Compound, Symmetry, Case, Functional, Remark, Result
perovskite CaTiO3 with 3 Sn for Ti in 8 formula units, -, "one quasi-random cell, stress-free, space group P1, pseudocubic axes a ≤ b ≤ c, single domain at 0 K and fixed strain", r2SCAN+rVV10 with PBEsol's Born charges and ε∞, "this method missed its lab check; the cell is polar, so this may be a frozen ferroelectric's response; r2SCAN+rVV10 overestimates undoped CaTiO3's permittivity", static relative permittivity εr (lowest principal value) 36.2; intermediate principal static dielectric constant 74.9; largest eigenvalue of the static dielectric tensor 131
tetragonal Cd1 Pt2 Zn1, P4/mmm, "averaged over orientations, single crystal with fully diffuse surfaces", RPBE + a Boltzmann size-effect model, not checked against measurements; its bulk resistivity comes from a calculation that missed its lab check, electrical resistivity as a 5 nm thin film at 295 K 14.6 uOhm cm; electrical resistivity as a 10 nm thin film at 295 K 9.83 uOhm cm; electrical resistivity as a 20 nm thin film at 295 K 7.15 uOhm cm; electrical resistivity as a 50 nm thin film at 295 K 5.35 uOhm cm
an antiparallel bilayer of GaSe-type AlS on H-MoTe2 midway between AbA BaaB and AbA CbbC stacking, -, "sites lettered from the bottom, anions in capitals, strained to a common lattice", rev-vdW-DF2, not checked against measurements; sensitive to the choice of valence shells, energy relative to AbA BaaB stacking 19.55 meV per unit cell; vertical distance between the nearest atomic planes of adjacent layers 3.474 angstrom
clean Cu(111) surface, -, "inhibitor layer of butyl(dimethylamino)dimethylsilane (bound by SiMe2(nBu)(NMe2) → SiC8H20N* + ½ H2), 1.48 nm² cell", r2SCAN+rVV10, this method missed its lab check on layers' densities and losses, "saturation density of molecules, until sites are exhausted or further molecules bind over 0.5 eV more weakly than the first 1.3 molecules per nm²"
polar orthorhombic (Pca21) HfO2 with In on 3.12% of the cation sites and Nb on 3.12% of the cation sites, -, "stress-free, one quasi-random Hf30InNbO64 cell, single domain, axis 1 the long one and 3 along the polarization as counted from fluorite", HSE06, not checked against measurements, "d33 -1.6 pm/V; d31 -4.9 pm/V; d32 -1.4 pm/V; d15 -3.9 pm/V; d24 5.6 pm/V; substrate-clamped piezoelectric response d33,f along c -3.27 pm/V"
OH-terminated amorphous HfO₂ (6.7 OH nm⁻²), -, "dimethylbis(methylcyclopentadienyl)hafnium adsorbed on a full inhibitor layer of butanethiol (bound by BuSH + OH* → C4H9S* + H2O; 3.3 per nm²), 1.19 nm² cell", r2SCAN+rVV10, not checked against measurements; one patch of a glass that a learned potential made, energy change on adsorption of the intact molecule (negative if bound) -0.80 eV
bcc Mo(211) with one adsorbed Cl atom per cell, -, 146 Å² surface cell, r²SCAN, not checked against measurements, share of surface-reflected electrons that conserve k∥ 0.85; interband reflection probability of electrons 0.21
"α-quartz SiO₂(0001) slab with 4.9 HCl adsorbed per nm² of its initially bare, Si–O–Si-bridged face", -, 1.44 nm² cell, r2SCAN+rVV10, "a rebuilt layer, which a real surface needn't reach", "mean Bader charge before modification of surface O bonded to 1 H of the added atoms -1.67 e; mean atoms-in-molecules (AIM) Bader charge after the modification for surface O having 1 added H in its coordination shell -1.47 e; mean d(O–Si) of intact back bonds, pre-modification, surface O receiving 1 added H 1.609 angstrom; final mean length of surviving O–Si back bonds at surface O coordinated by 1 added H 1.604 angstrom"
cubic Al1 Rh1, Pm3̄m, "isolated 0.63 nm thick (110) slab, 3 atomic layers, with 8 N atoms/nm² adsorbed in an ordered layer on the top face", r²SCAN, "magnetic here, unlike the bulk, perhaps spuriously; the adsorbed layer is unstable against desorbing as molecules", N height above the topmost atom of the film 0.77 angstrom; closest contact distance from adsorbed nitrogen to any aluminum atom 1.81 angstrom; closest contact distance from adsorbed nitrogen to any rhodium atom 1.99 angstrom
5-layer stack of BN in Ab Ca Ac Cb Bc stacking, -, "sites lettered from the bottom, anions in capitals", LDA, not checked against measurements; the LDA lacks long-range dispersion, interlayer binding energy per van der Waals gap 10.16 meV/Å²
amorphous In-Ga-Zn oxide (In:Ga:Zn = 1:4:1), -, "H atom (neighbours Ga at 1.60 Å (which has 3 O), Ga at 1.98 Å (3 O); nearest O at 2.47 and 2.55 Å; H at 2.03 Å) at an O vacancy holding two H (charge 0; as two H on metals; the missing O was bonded to 3 Ga; nearest metals Ga at 1.8 Å, Ga at 2.0 Å, Ga at 2.4 Å, Ga at 2.8 Å and Zn at 3.2 Å)", r²SCAN, "such values missed their lab check, which had only other elements; a learned potential made the glass", ²H QCC (C_Q) 0.071 MHz; EFG asymmetry parameter η 0.33
Br atom loss from gaseous BrCN to form CN, -, parent molecule: cyanogen bromide, PBE0-D3(BJ)//ωB97X-D3(BJ), not checked against measurements, ΔE_diss(0 K) 3.97 eV
gas-phase dissociation GeMe3(acac) → GeMe3 + acac, -, acac: acetylacetonato, B2GP-PLYP-D3(BJ)//ωB97X-D3(BJ), not checked against measurements, ΔE_diss(0 K) 3.49 eV
regular Hf atom (as a self-trapping site) near the interface of amorphous HfO2 on amorphous SiO2, -, "1.7 Å into the amorphous HfO2 from interface 1, at a site bonded to 6 O", HSE06, one site in one model, "net spin moment, q = 0 0.00 μ_B"
a-InGaZnO (In:Ga:Zn = 5:1:3), -, "In atom (bonded to 6 O at 2.05 to 2.46 Å), defect-free, quenched sample 4", r²SCAN, "such values missed their lab check, which had only other elements; a learned potential made the glass", indium-115 quadrupolar coupling C_Q 164 MHz; EFG asymmetry parameter η 0.39
bare NiAl(110), -, "surface Al atom (bonded to 8 Ni and 6 Al, and to N of the adsorbate; 2.0 Å below the adsorbate-free surface's top heavy atom) beside adsorbed atomic N, coverage 1.08 per nm²", r2SCAN on r2SCAN+rVV10 geometries, a bond of the surface opens, "Al Bader charge (ground state) 1.90 e; Bader atomic charge q(Al) in the core-hole final state, hole charge counted 0.23 e"
amorphous In-Ga-Zn oxide (In:Ga:Zn = 1:1:4), -, "O atom (bonded to 1 In and 3 Zn; 3.84 Å from the defect) at interstitial H (charge -1; as H on metal; nearest metals Zn at 1.7 Å, In at 1.8 Å, Zn at 2.6 Å, Ga at 3.2 Å and Zn at 3.2 Å)", LAK on r2SCAN geometries, such values missed their lab check; a learned potential made the glass; usually not the lowest form at this charge, oxygen-17 quadrupolar coupling C_Q 2.15 MHz
RhSi, Pnma, "(101) surface, outer planes as cut: Si/Si/Si/Si at depths of 0.0/0.5/1.6/2.0 Å, axes: 5.6 × 3.1 × 6.4 Å", r2SCAN+rVV10//rev-vdW-DF2, not checked against measurements; the surface reconstructs far from this termination, surface energy γ (at mid-range chemical potentials) 3.03 J/m^2
monoclinic Al7 In1 N8, Cm, "In-site Sb, an ordered alloy", r2SCAN with HSE06 band edges, such peaks were too low in GaN, luminescence peak if a centre of charge +1 captures a hole radiatively 2.01 eV
a-InZnO (In:Zn = 1:2), -, "In atom (bonded to 6 O; 2.37 Å from the defect) at an O vacancy (charge +2; the missing O was bonded to 4 In; nearest metals In at 2.4 Å, In at 2.4 Å, In at 2.5 Å, In at 2.7 Å and Zn at 3.0 Å)", HSE06 on r2SCAN geometries, "such values missed their lab check, which had only other elements; a learned potential made the glass; the structure isn't a minimum in HSE06", indium-115 quadrupolar coupling C_Q 140 MHz
pair of neutral Rb and Au atoms in vacuum, -, "lowest electronic state found, relative to the separate atoms", scalar-relativistic LDA, not checked against measurements, potential energy of interaction with the atoms 1.4 Å apart 40.07 eV; potential energy of interaction with the atoms 1.5 Å apart 25.51 eV; potential energy of interaction with the atoms 1.6 Å apart 15.95 eV; potential energy of interaction with the atoms 1.8 Å apart 5.443 eV; potential energy of interaction with the atoms 2 Å apart 0.717 eV; potential energy of interaction with the atoms 2.2 Å apart -1.501 eV
Ru(CO) adsorbed on Ru(0001), -, -, rev-vdW-DF2, this method missed its lab check, "ΔE_form (ref. Ru(s), CH₄(g), H₂O(g), H₂(g)) 2.26 eV"
"a-InGaZnO₄ (low density, 5.53 g/cc)", -, "Zn atom (bonded to 4 O; to 5 O without the defect; 2.62 Å from the defect) at interstitial H (charge +1; as a hydroxyl; nearest metals Zn at 2.5 Å, In at 2.6 Å, Zn at 2.6 Å, Ga at 2.7 Å and Zn at 2.9 Å)", HSE06 on r2SCAN geometries, such values missed their lab check; a learned potential made the glass; the structure isn't a minimum in HSE06; includes a lasting rearrangement of the glass, ⁶⁷Zn C_Q 19.0 MHz
"dissociative (e,2e) ionization of gas-phase Cu(NH₂) to NH₂⁺ and neutral Cu", -, -, PBE0-D3(BJ)//ωB97X-D3(BJ), not checked against measurements, thermochemical threshold at 0 K 13.49 eV
gas-phase oxidative addition RhCp + Si2H6 → Rh(SiH3)2Cp, -, -, transition-state theory with Eckart tunneling on ωB97M-V//ωB97X-D3(BJ), "this method missed its lab check on rates; in ωB97M-V at 300 °C it's limited by collisions, so only an upper bound; needs a change of spin, so may be far slower; overstated, as the saddle lies below the reactants; may be far slower at low pressure; a path in another spin may be far faster", decadic logarithm of the limiting high-pressure reaction probability per collision for the S = 1 pathway at 100 °C 0.0; decadic logarithm of the limiting high-pressure reaction probability per collision for the S = 1 pathway at 200 °C 0.0; decadic logarithm of the limiting high-pressure reaction probability per collision for the S = 1 pathway at 300 °C 0.0; decadic logarithm of the limiting high-pressure reaction probability per collision for the S = 1 pathway at 400 °C 0.0
bare C54-TiSi2(001), -, "reaction Hf(NMe2)4 → C8H23HfN4* + H* (by C-H scission; Hf(NMe2)4 = tetrakis(dimethylamido)hafnium) at a full inhibitor layer of aniline (bound by aniline → C6H6N* + H*; 4.5 per nm²), 1.57 nm² cell", rev-vdW-DF2//r2SCAN+rVV10, "not checked against measurements; a higher saddle may lie on the way; the inhibitors move aside, over an unknown barrier; the slab has a lower form", "apparent barrier (transition state vs. separated reactants) 2.35 eV; energy barrier with respect to the adsorbed state 2.88 eV; shift of the transition-state energy by the inhibitor, inhibited less uninhibited surface, each at its best site 4.60 eV"
α-Al₂O₃, -, "defect pair of O-site C and an O-site vacancy, in its lowest form at each charge", HSE06, not checked against measurements, lowest principal value of the force dipole tensor at defect charge q = 0 (positive when it dilates the crystal) 2.1 eV; second-largest principal component of the elastic dipole tensor for charge state 0 (positive if the defect expands the lattice) 17.9 eV; largest eigenvalue of the defect force-dipole tensor at charge 0 (positive when the defect expands the lattice) 19.0 eV
S at the Σ11 (113)[1-10] symmetric tilt grain boundary in fcc Rh, -, "interstitial, 8.35 solute atoms per nm²", r2SCAN + Landauer transport, this method missed its lab check on pure metals' clean boundaries; the solute changed the boundary's structure; may not be converged, excess specific resistance relative to the clean boundary 0.319 fΩ m²; area-normalized resistance 0.513 fΩ m²; mean electron reflectance 54.7 %; areal Landauer conductance 1.067 ×10¹⁵ S/m²
cubic C, Fd3̄m, "B on a lattice site, neutral, 1 unpaired electron, 1e20 defects/cm³, 300 K, relaxation-time approximation", HSE06 (partly with r2SCAN force constants) + T-matrix and Boltzmann transport, "the same calculation in r2SCAN missed its lab check; leaves out scattering by the defect's spin or reorientation; the change in the bonds probably reaches beyond the atoms calculated; rough, as its electronic state depends on the k-points; the force constants are rough", upper cutoff frequency for 50% of the cumulative phonon thermal conductivity 9.4 THz; MFP at the 50% point of the phonon thermal conductivity accumulation function 740 nm
Si-I, -, "Se on a lattice site, charge +1, spin 1/2, about Td symmetry", PBEsol on HSE06 geometries, -, spin population summed over all Se atoms 0.04 electrons; spin population summed over all Si atoms 0.96 electrons
the gas-phase dissociative ionization e⁻ + CaBr2 → CaBr + Br⁺ + 2 e⁻, -, -, r2SCAN-D4//ωB97X-D3(BJ), not checked against measurements, thermochemical threshold at 0 K 16.24 eV
amorphous Al2O3 on amorphous InGaZnO4, -, "O vacancy with added Cl (charge +1; 5.2 Å into the amorphous Al2O3 from the interface; nearest its centre are Cl at 0.0 Å, Al at 2.3 Å and Al at 2.3 Å) in a stack", PBEsol on HSE06 geometries, atoms' shifts narrowly missed their lab check; one small model of the interface, "initial-state ΔBE(O 1s) due to the defect (avg. of 2 atoms, higher ΔBE of 2 site types 3.2 Å from defect center) 0.41 eV; initial-state contribution to the defect-induced Al 2p binding-energy shift ΔEB, averaged over 2 atoms at a distance of 3.3 Å from the defect center 0.43 eV"